Computed values

According to ωB97X-D3(BJ), gaseous Mg(iPr)2⁻ (doublet, anion of: diisopropylmagnesium) has a zero-point energy EZP of 4.962 eV.